Simulation summary

With r2SCAN, we obtain for the (001) face of Cu9SrSi4 in I4/mcm, No. 140 (remark: on (001), C next to Cu and Sr, O to Cu and Si, at a higher saddle than the lowest, with the bond at 1.80 Å) a DFT-r2SCAN transition-state energy for bond cleavage in CO2 of 0.06 eV.
Calculations on the (114) surface of CuGa3As2Te2 in P-4m2 with r2SCAN (remark: on (114), C next to Ga, O to As, at a higher saddle than the lowest, with the bond at 1.89 Å) yield a DFT-r2SCAN transition-state energy for bond cleavage in CO2 of 2.24 eV.
With r2SCAN, we obtain for the (112) face of Ga5CoTi in P4/mmm, No. 123 (remark: on (112), C next to Ga, O to Ga and Ti, at a higher saddle than the lowest, with the bond at 1.73 Å) a DFT-r2SCAN transition-state energy for bond cleavage in CO2 of 0.35 eV.
With r2SCAN, we obtain for the (100) face of TiHfN in Cmmm, No. 65 (remark: on (100), C next to Hf and Ti, O to Ti, at a higher saddle than the lowest, with the bond at 1.34 Å) a DFT-r2SCAN transition-state energy for bond cleavage in CO2 of -2.35 eV.